Simulation summary

1. monoclinic W3MoSe4Te2S2 in Pm, #6: r2SCAN+rVV10 average electron effective mass 0.55 mₑ
2. orthorhombic MgSn5O6 in Pmm2, #25, freestanding sheet, 1 layer: rVV10 (remark: doubtful: it relaxed to a cell whose proportions differ from the given one's by over 8%) average electron effective mass 1.07 mₑ
3. rhombohedral SnZnS2 in R3m, #160: LDA (remark: doubtful) average electron effective mass 0.44 mₑ
4. orthorhombic TaV2NbO10 in Amm2, #38: PBE (remark: doubtful) average electron effective mass 1.19 mₑ
5. monoclinic HfTi2VO8 in Cm, #8: PBE (remark: doubtful) average electron effective mass 2.35 mₑ
6. monoclinic ZrCl4 in P2/c, #13: r²SCAN (remark: doubtful) average electron effective mass 3.13 mₑ
7. rhombohedral Zn2PI in R3m, #160: PBE+D3(BJ) average electron effective mass 0.16 mₑ
8. monoclinic Zn6Se3TeS2 in P2, #3: PBE+rVV10L+U average electron effective mass 0.10 mₑ
9. monoclinic NaH3SeO5 in Cc, #9: PBEsol average electron effective mass 0.66 mₑ
10. hexagonal In2GaB3N6 in P-6, #174: LDA average electron effective mass 0.70 mₑ
11. NaLiAg2Cl4 in Pmm2: r²SCAN average electron effective mass 0.40 mₑ
12. orthorhombic WMoS4 in Pmmn, #59, freestanding sheet, 1 layer: r2SCAN+rVV10 average electron effective mass 0.38 mₑ
13. monoclinic GeSn5N8 in Pm, #6: PBEsol (remark: doubtful: the gap is so narrow that the bands may be inverted) average electron effective mass 0.11 mₑ
14. monoclinic PdSeO3 in P21/m, #11, freestanding sheet, 2 layers: rev-vdW-DF2 (remark: doubtful) average electron effective mass 2.41 mₑ
15. monoclinic Sc6AlInN8 in Pm, #6: PBE (remark: doubtful) average electron effective mass 0.35 mₑ
16. ε-InSe, freestanding sheet, 2 layers: vdW-DF2 average electron effective mass 0.15 mₑ
17. Sc2InGaO6 in R3: LDA average electron effective mass 0.38 mₑ
18. GeP in C2/m, sheet, 1 layer: PBE+D3 average electron effective mass 0.26 mₑ
19. orthorhombic Hf2SiGeO8 in Immm, #71: PBE average electron effective mass 0.39 mₑ
20. monoclinic W5S6Se4 in Cm, #8, freestanding sheet, 2 layers: PBE+D3(BJ) (remark: doubtful) average electron effective mass 0.65 mₑ
21. Sn2SSe3 in Pc, sheet, 1 layer: r2SCAN+D3(BJ) (remark: doubtful) average electron effective mass 0.34 mₑ
22. rhombohedral AsI3 in R-3, #148: PBE+D3(BJ) average electron effective mass 0.47 mₑ
23. KSbSe2 in P2/c: PBEsol average electron effective mass 0.37 mₑ
24. CdI2-type PtO2: PBEsol average electron effective mass 0.87 mₑ
25. rhombohedral Ag4Al3GaO8 in R-3m, #166: LAK average electron effective mass 0.48 mₑ
26. orthorhombic Cd2Zn2Te3Se in Fmm2, #42: PBE average electron effective mass 0.06 mₑ
27. monoclinic Mn3ZnF8 in P2/m, #10: PBE average electron effective mass 0.49 mₑ
28. monoclinic W2MoS3Se3 in Cm, #8: optB88-vdW (remark: doubtful) average electron effective mass 0.56 mₑ
29. GaB3P4 in P-43m: r²SCAN average electron effective mass 0.25 mₑ
30. ZnCdCu2F8 in I422: PBE (remark: doubtful) average electron effective mass 3.08 mₑ
31. monoclinic Mg3Al2Si3N8 in Pm, #6: r²SCAN average electron effective mass 0.38 mₑ
32. monoclinic Hf2SnS6 in C2/m, #12, freestanding sheet, 2 layers: r2SCAN+D3(BJ) average electron effective mass 0.46 mₑ